First-principles data

EtCpH adsorbed on Rh(211), EtCpH: 1-ethylcyclopentadiene | RPBE//rev-vdW-DF2 (remark: the same calculation in rev-vdW-DF2 missed its lab check) | adsorption energy (negative if bound) -1.29 eV | formation energy (against CH4(g) and H2(g)) 6.65 eV
AlMeCl2 adsorbed on bare Ge(100), with buckled dimers (p(2×2)), coverage 0.78 per nm², intact | HSE06-D3//r2SCAN+rVV10 (remark: the same calculation in r2SCAN+rVV10 missed its lab check; counts from the monomer, though the vapour can be largely dimers) | adsorption energy (negative if bound) -1.79 eV
HNMe2 adsorbed on Si(111), with one CH3 on each top Si atom, coverage 0.87 per nm², intact | r2SCAN+rVV10 (remark: not checked against measurements) | adsorption energy (negative if bound) -0.29 eV
InCl3 on hydroxylated wurtzite ZnO(0001) (5.6 bridging OH/nm²), coverage 0.92 per nm², intact | HSE06-D3//r2SCAN+rVV10 (remark: not checked against measurements; the slab has an unscreened polarization field; counts from the monomer, though the vapour can be largely dimers; a bond of the surface opens) | adsorption energy (negative if bound) -3.85 eV
Sb(SiMe3)3 adsorbed on hydroxylated α-Al2O3(0001), with 15.3 bridging OH per nm², coverage 0.73 per nm², intact | rev-vdW-DF2//r2SCAN+rVV10 (remark: not checked against measurements) | adsorption energy (negative if bound) -0.90 eV
AlEt3 adsorbed on 4H-SiC(0001), with one H on each top Si atom, coverage 1.02 per nm², intact | r2SCAN+rVV10 (remark: not checked against measurements; counts from the monomer, though the vapour can be largely dimers) | adsorption energy (negative if bound) -0.57 eV
B2H6 adsorbed on Si0.5Ge0.5(100), with OH on each dimer's Si and H on its Ge, on alternate sides of the row, coverage 0.82 per nm², intact | r2SCAN+rVV10 (remark: not checked against measurements; one random arrangement of the alloy) | adsorption energy (negative if bound) -0.29 eV
CF2 adsorbate on the clean (110) face of rutile-structured TiO2, coverage 0.87 per nm², intact | ωB97M-V//r2SCAN+rVV10 (remark: not checked against measurements; depends on the slab's thickness) | adsorption energy (negative if bound) -1.43 eV
HCl adsorbed on zinc-blende ZnS(110), with one H2S for each top Zn, a third of them split into SH and H, coverage 0.82 per nm², intact | rev-vdW-DF2//r2SCAN+rVV10 (remark: not checked against measurements; the surface is metastable, as it has a lower form; at best metastable, as a reacted form is lower in r2SCAN+rVV10) | adsorption energy (negative if bound) -0.43 eV
GeMe4 adsorbed on α-cristobalite SiO2(101) with 4.9 single silanols per nm², coverage 0.61 per nm², intact | rev-vdW-DF2//r2SCAN+rVV10 (remark: the same calculation in r2SCAN+rVV10 missed its lab check) | adsorption energy (negative if bound) -0.38 eV
BH3 on Ir(111) bearing a (2×2) quarter layer of O at fcc sites, coverage 0.98 per nm², intact | vdW-DF2 (remark: not checked against measurements; counts from the monomer, though the vapour can be largely dimers; at best metastable, as a reacted form is lower in r2SCAN+rVV10) | adsorption energy (negative if bound) -0.54 eV
SiCl4 adsorbed on AlN(10-10), with one NH2 on each top Al and one H on each top N, coverage 1.08 per nm², intact | r2SCAN+rVV10 (remark: not checked against measurements) | adsorption energy (negative if bound) -1.01 eV
SiH2Cl2 adsorbed on fluorinated monoclinic ZrO2(-111), with 18.0 F per nm², coverage 0.75 per nm², intact | RPBE-D3//r2SCAN+rVV10 (remark: not checked against measurements; the surface is metastable, as it has a lower form) | adsorption energy (negative if bound) -0.34 eV
Al(N(CH3)2)2Br/Al3Sc(111) (Al/Sc termination) | optB88-vdW//rev-vdW-DF2 (remark: the same calculation in rev-vdW-DF2 missed its lab check) | adsorption energy (negative if bound) -2.25 eV | formation energy (against Al(s), HBr(g), CH4(g), NH3(g) and H2(g)) -0.37 eV
Ru(EtCp)2 adsorbed on Ru(0001) precovered with 10.1 H per nm², 1.59 nm² cell | r2SCAN+rVV10//rev-vdW-DF2 (remark: the same calculation in rev-vdW-DF2 missed its lab check on clean surfaces; the search may have missed a lower arrangement of the layer) | adsorption energy (negative if bound) -1.61 eV | change in adsorption energy from the clean surface (positive if weaker) 0.22 eV
SiMe3(OEt) adsorbed on bare RuO2(110), coverage 0.85 per nm², intact | rev-vdW-DF2 (remark: the same calculation in r2SCAN+rVV10 missed its lab check) | adsorption energy (negative if bound) -1.76 eV
ZrBr4 adsorbed on bare Cu(111), coverage 1.14 per nm², intact | rev-vdW-DF2 (remark: the same calculation in r2SCAN+rVV10 missed its lab check) | adsorption energy (negative if bound) -1.44 eV
Si2Cl6 on Si-terminated NbSi2(10-12) | RPBE//rev-vdW-DF2 (remark: the same calculation in rev-vdW-DF2 missed its lab check) | adsorption energy (negative if bound) 0.43 eV | formation energy (against HCl(g), SiH4(g) and H2(g)) -3.58 eV
CoCp2 adsorbed on Co/Si-terminated CoSi(100) | optB88-vdW//rev-vdW-DF2 (remark: the same calculation in rev-vdW-DF2 missed its lab check) | adsorption energy (negative if bound) -1.42 eV | formation energy (against Co(s), CH4(g) and H2(g)) 10.94 eV
pyrrole adsorbed on amorphous Si3N4 with 4.3 NH2 and 4.3 NH per nm², coverage 0.86 per nm², intact | HSE06-D3//r2SCAN+rVV10 (remark: not checked against measurements; one small patch, and a learned potential made the glass; the surface is metastable, as it has a lower form) | adsorption energy (negative if bound) -0.86 eV
TaCl5 on hydroxylated monoclinic HfO2(-111) with 2.3 terminal and 2.3 bridging OH per nm², coverage 0.76 per nm², intact | rev-vdW-DF2//r2SCAN+rVV10 (remark: not checked against measurements; a bond of the surface opens) | adsorption energy (negative if bound) -2.53 eV
CH3Cl adsorbed on Si-terminated ZrSi2(021) (axes c < a < b) | optB88-vdW//rev-vdW-DF2 (remark: the same calculation in rev-vdW-DF2 missed its lab check) | adsorption energy (negative if bound) -0.50 eV | formation energy (against CH4(g), HCl(g) and H2(g)) 0.33 eV
GaEt3 adsorbed on Mo(110), with half a layer of O in threefold hollows (2×1), coverage 0.89 per nm², intact | rev-vdW-DF2 (remark: not checked against measurements; at best metastable, as a reacted form is lower in r2SCAN+rVV10) | adsorption energy (negative if bound) -1.06 eV
O3 on clean GaN(10-10), coverage 1.01 per nm², intact | r2SCAN+rVV10 (remark: not checked against measurements; at best metastable, as a reacted form is lower in r2SCAN+rVV10) | adsorption energy (negative if bound) -2.69 eV